r²SCAN gives an O atom (neighbours Ga at 1.81 Å (which has 4 O), Ga at 1.83 Å (4 O), In at 2.41 Å (5 O); 3.91 Å from the defect) at an O vacancy holding two H (charge 0; as two H on metals; the missing O was bonded to 2 In, 1 Ga and 1 Zn; nearest metals In at 1.8 Å, Ga at 2.1 Å, Zn at 2.4 Å, In at 2.4 Å and In at 3.4 Å) in amorphous In-Ga-Zn oxide (In:Ga:Zn = 2:3:1) (remark: not checked against measurements; a learned potential made the glass; with the core hole its sign may differ) an initial-state oxygen 1s core-electron binding energy minus its mean value in the film without defects of -0.12 eV and an O 1s binding energy shift in the initial-state approximation, relative to the same atom without the defect of -0.29 eV.
r2SCAN+rVV10 predicts that initially bare InP(110), after adsorbing 1.4 H per nm² (1.47 nm² cell) has a mean net atomic charge (Bader) before modification, surface P that gains 1 added H neighbours of -0.82 e, a Q_Bader (mean, after modification) of surface P bonded to 1 added H of -0.13 e, an average initial length of the P–In back bonds left unbroken by the modification, for surface P atoms that bond to 1 added H of 2.528 Å and a mean P–In back-bond length after modification, intact back bonds of surface P bonded to 1 added H of 2.659 Å.
GGA-PBEsol gives Al6Re (Cmcm, No. 63) (remark: not checked against measurements) a G/A (ballistic) across (001) of 0.317 ×10¹⁵ S/m², a G/A (ballistic) across (100) of 0.184 ×10¹⁵ S/m², a G/A (ballistic) across (010) of 0.287 ×10¹⁵ S/m², a G/A (ballistic) across (110) of 0.241 ×10¹⁵ S/m², a G/A (ballistic) across (101) of 0.242 ×10¹⁵ S/m² and a G/A (ballistic) across (011) of 0.283 ×10¹⁵ S/m².
r²SCAN predicts that Ni on Mo's site at the top of the slip by 1/2[1-11] on (110) in molybdenum (Im-3m, No. 229) (remark: not checked against measurements) has a ΔE_seg (site adjacent to the fault plane, nearest position, negative = segregation favored) of -0.826 eV and a change in fault energy per 1% of sites, estimated for a dilute random solid solution of -44.1 mJ/m².
LAK on r2SCAN geometries gives an O atom (bonded to 1 In, 1 Ga and 1 Zn at 1.80 to 2.07 Å) in amorphous InGaZnO4 (defect-free, quenched sample 8) (remark: such values missed their lab check; a learned potential made the glass) a ¹⁷O QCC (C_Q) of 5.03 MHz.
r²SCAN predicts that a Ga atom (bonded to 4 O; 2.53 Å from the defect) at interstitial H (charge -1; as a hydroxyl; nearest metals Ga at 2.5 Å, Ga at 2.6 Å, In at 2.8 Å, Ga at 3.1 Å and Ga at 3.1 Å) in a-In–Ga–Zn–O with cation ratio In:Ga:Zn = 2:1:1 (remark: such values missed their lab check; a learned potential made the glass; it may ionize in a larger cell; metals trap two of the electrons, and in HSE06 such forms are almost never as stable as charge +1; includes a lasting rearrangement of the glass) has a ⁷¹Ga C_Q of 25.7 MHz and a quadrupolar asymmetry parameter η_Q of 0.54.
r2SCAN+rVV10 gives HfF4 adsorbed on bare θ-TaN(0001), ending in Ta (coverage 1.12 per nm², reacted: split into HfF3 (on Ta) and F (on Ta), 1 Hf-F bond opened) (remark: this method missed its lab check; the surface is metastable, as it has a lower form; other products may be lower) a reactive chemisorption energy, gas-phase reference (negative = exothermic) of -2.89 eV.
rev-vdW-DF2 predicts that the loss of one F atom from adsorbed BF2 to the W(110) surface, leaving BF* and F* (remark: not checked against measurements) has an energy change of the surface reaction, each species adsorbed on its own of -0.57 eV.
harmonic transition-state theory on rev-vdW-DF2 predicts that the reaction ScCp2* → Sc(cyclo[CCHCHCHCH])(Cp)* + H* on Al/Sc-terminated Al3Sc(111) (remark: this method missed its lab check on barriers) has a log10 of the forward rate constant in s⁻¹ at 200 °C of 5.8, a log10 of the forward rate constant in s⁻¹ at 300 °C of 7.0, a log10 of the forward rate constant in s⁻¹ at 400 °C of 7.9 and a log10 of the backward rate constant in site⁻¹ s⁻¹ at 300 °C and unit coverages of 2.5.
rev-vdW-DF2 predicts that an adlayer of CH2CHCHCH2 on Rh(111) (1.01 nm² cell) has a mean energy of adsorption per adsorbed species at 1.0 nm⁻² (more negative = stronger binding, zero = unbound) of -2.32 eV, a mean energy of adsorption per adsorbed species at 2.0 nm⁻² (more negative = stronger binding, zero = unbound) of -2.23 eV, a mean energy of adsorption per adsorbed species at 3.0 nm⁻² (more negative = stronger binding, zero = unbound) of -2.19 eV and a mean energy of adsorption per adsorbed species at 4.0 nm⁻² (more negative = stronger binding, zero = unbound) of -1.72 eV.
r2SCAN+rVV10 gives single Ir atom on free-standing monolayer 1H-WS2 with a single W vacancy (where it lands, in a periodic sheet of 80 atoms) an energy of the highest occupied state referenced to the atom-side vacuum level of -5.29 eV and a LUMO energy referenced to vacuum at the atom-bearing face of -4.75 eV.
r2SCAN+rVV10//rev-vdW-DF2 gives the reaction CH2CHCH(CH2)O* → CH2CHCHCH2* + O* on Ir(111) (remark: not checked against measurements) an energy change of the surface reaction, each species adsorbed on its own of -0.48 eV.
r²SCAN predicts that an Rh atom occupying an Ti site in amorphous Ti47N33O20 (mean over sites) (remark: not checked against measurements; a learned potential made the glass; some hops don't start from their lowest state; sites were chosen for an easy hop of the host's atom) has a dopant–vacancy pair binding energy, adjacent Ti vacancy, positive if attractive of -0.36 eV, an energy barrier for hopping into an adjacent Ti vacancy of 0.65 eV and a vacancy-assisted diffusion activation energy measured from the Ti self-diffusion value (difference of migration barriers, less the binding to the vacancy) of 0.08 eV.
PBE0-D3(BJ)//ωB97X-D3(BJ) gives gaseous RhO (name: rhodium monoxide) (remark: the doublet is spin-contaminated, so the true gap may differ much) a change in electronic energy from quartet to doublet of 0.30 eV.
LDA on r2SCAN+rVV10 geometries gives a nonpolar o-phase (Pbcn) HfO2 (111) film with 5 layers of metal ions and vacuum on both sides (indexed on a 4.9 × 5.7 × 5.2 Å cell, with 2 H2O taken up on each face per 48 Å² cell) (remark: the same calculation in r2SCAN+rVV10 missed its lab check) a γ_surf (mean of both faces, relative to the crystal and free H2O at 0 K) of 0.08 J/m² and a ΔE per adsorbed H2O with respect to the clean film (negative when adsorption is favored) of -2.242 eV.
PBE0-D3(BJ) gives the gas-phase reaction In(nPr)3 → In(nPr)2 + nPr (remark: not checked against measurements) a bond dissociation enthalpy (BDE) at 298 K of 235.7 kJ/mol and a reaction entropy change at 298 K, 1 bar of 208 J/(mol K).
r2SCAN+rVV10 predicts that the etch step (*Ge)GeHCl2 + HF(g) → *GeH + GeHCl2F(g) (HF breaking the last Ge-Ge back bond) on Ge(111):H (1 H per top Ge) (1.25 nm² cell) has a new Ge-H bond length in the product of 1.54 Å.
RPBE on rescaled rev-vdW-DF2 geometries gives subsurface interstitial O under the ferromagnetic Co(0001) surface (2.1 O atoms/nm², most stable site up to 2.15 Å deep) (remark: the same calculation in rev-vdW-DF2 missed its lab check on pure metals) an absorption energy (O referenced to gas-phase H2O − H2, negative = exothermic) of 2.62 eV and an energy with respect to surface-adsorbed O of 2.62 eV.
rev-vdW-DF2 gives NH2 adsorption on Si-terminated MnP-type RhSi(011), axes ordered b < a < c a Bader charge on the adsorbate (net) of -0.72 e, an adsorption-induced work function change at a coverage of one adsorbate per 1.58 nm² of -0.21 eV and an upper end of the adsorbate's harmonic vibrational spectrum of 3552 1/cm.
r2SCAN+rVV10 gives the reaction Ru(tmm)(CO)3 → C7H5O3Ru* + H* (by C-H scission; Ru(tmm)(CO)3 = tricarbonyl(trimethylenemethane)ruthenium) on clean platinum (111) surface (1.07 nm² cell) (remark: this method missed its lab check on barriers; its electronic state is in doubt) a ΔE_TS (vs. separated reactants) of -3.03 eV.
rev-vdW-DF2//r2SCAN+rVV10 predicts that a full inhibitor layer of butyltrihydroxysilane (bound by Si(nBu)(OH)3 → SiC4H11O3* + ½ H2) on clean ruthenium (0001) surface (1.57 nm² cell, 5.1 molecules per nm²) (remark: r2SCAN+rVV10 missed its lab check on layers' densities and losses) has an average reaction energy per molecule of -1.89 eV and a reaction energy for re-adsorption of the most weakly bound molecule of -1.77 eV.
binary-encounter-Bethe (BEB) theory on Hartree-Fock orbitals with an ωB97M-V threshold gives gaseous GaHCl (name: chlorohydridogallium) (remark: not checked against measurements) an electron-impact ionisation rate coefficient for Maxwellian electrons at kT = 2 eV of 2.6e-16 m³/s, an electron-impact ionisation rate coefficient for Maxwellian electrons at kT = 3 eV of 1.9e-15 m³/s, an electron-impact ionisation rate coefficient for Maxwellian electrons at kT = 5 eV of 1.1e-14 m³/s and an electron-impact ionisation rate coefficient for Maxwellian electrons at kT = 10 eV of 5.3e-14 m³/s.
r2SCAN+rVV10 predicts that a substrate-free ZrO2 film 5 cation layers thick, cut parallel to the (-111) plane of the monoclinic P21/c crystal (with 1 HF taken up on each face per 44 Å² cell) (remark: not checked against measurements) has a γ_surf (mean of both faces, relative to the crystal and free HF at 0 K) of 0.60 J/m², an energy with respect to the bulk monoclinic (P21/c) phase and isolated HF at 0 K of 165.8 meV per cation and a ΔE per adsorbed HF with respect to the clean film (negative when adsorption is favored) of -2.116 eV.
HSE06 on r2SCAN geometries gives an O vacancy (charge +1; the missing O was bonded to 2 In and 2 Zn; nearest metals Zn at 1.8 Å, In at 2.1 Å, Zn at 2.2 Å, In at 2.9 Å and Zn at 3.0 Å) in non-crystalline In-Zn oxide of metal composition In:Zn = 1:3 (remark: not checked against measurements; a learned potential made the glass; it may ionize in a larger cell; this form is never the stable one in HSE06) an rms width of the whole ESR spectrum from In, Ga and H hyperfine coupling of 133.3 mT, a root-mean-square width of the entire electron spin resonance spectrum arising from indium, gallium and hydrogen hyperfine interactions (neglecting the nucleus that broadens it most) of 9.3 mT and a PR_spin (fraction of cell, ≈150 atoms) of 0.069.
r2SCAN on HSE06 geometries gives Mg incorporated on the Si sublattice complexed with C incorporated on the O sublattice in quartz (silicon(IV) oxide) (P3_221, No. 154) (charge 0, spin 1, about C1 symmetry, nucleus: O with 2 Si at 1.62 Å, 2.97 Å from the atom with the most spin) (remark: the ground state is unsure) a ¹⁷O quadrupole coupling constant of -5.72 MHz and a net unpaired spin inside the atomic Voronoi polyhedron of 0.016 electrons.
LDA on PBEsol geometries predicts that randomly placed P atoms on Si sites in cobalt monosilicide (P2_13, No. 198) (6.2 per 100 lattice sites, or 12% of the Si sites) has a density of states at the Fermi level of 0.29 states/(eV atom).
B2GP-PLYP-D3(BJ)//ωB97X-D3(BJ) predicts that the gas-phase dissociative electron attachment e⁻ + Ni(CO)2(SMe2) → Ni(CO)2⁻ + Me2S (remark: not checked against measurements; the double hybrid and the other functionals disagree; spin-contaminated) has a thermochemical onset at 0 K of 2.78 eV.
optB86b-vdW predicts that a 3-layer stack of GaSe in AbbA CaaC AccA stacking (sites lettered from the bottom, anions in capitals) (remark: not checked against measurements) has a calculated band gap of 1.25 eV.
r2SCAN+rVV10 predicts that the reaction Si-O + HF → Si-F + H-O of one molecule with one Si-O bond in phosphosilicate glass with one P to eight Si (modelled as Si32P4O74) (at one 1.62 Å bond picked for a low transition state, with the attacked Si bonded to 4 O, and the leaving O to 2 Si at an angle of 132° to the bond, at the transition state) (remark: the glass is a bond-switching model) has an imaginary normal-mode frequency with the remainder of the glass matrix immobilized of 645 1/cm, a Si–O distance (attacked atom to leaving atom) of 1.78 Å, an interatomic distance from the attacked Si center to the F of the reacting molecule of 1.92 Å, a d(F_molecule–H_transferred) of 1.16 Å and a distance of the transferred hydrogen atom from the leaving oxygen atom of 1.22 Å.
r2SCAN + T-matrix and Boltzmann transport predicts that H incorporated on the Sb sublattice in aluminium antimonide (charge -2, H relaxed off the site, like an interstitial beside a vacancy, no free-carrier scattering, 1e20 defects/cm³) (remark: this method missed its lab check on dopants that give free carriers; the defect's scattering is probably a little low; rough, as an atom is too loosely held to be harmonic) has a κ_L (300 K, defect IFC perturbation only) of 8.51 W/m-K.
PBE0-D3(BJ)//ωB97X-D3(BJ) gives the gas-phase dissociation InH3(NHMe2) → InH3 + HNMe2 (remark: not checked against measurements) an energy required to break the bond at T = 0 K of 0.88 eV.
DD-r2SCAN gives interstitial H next to interstitial O in zinc-blende SiGe (F-43m) (an ordered alloy, in its lowest form at each charge) (remark: not checked against measurements) a (−/+) defect level above the top of the valence band of 0.56 eV, a pressure derivative of the (+1/-1) level position above the valence-band maximum of -16 meV/GPa and a d[E_C − ε(+1/-1)]/dP of -1 meV/GPa.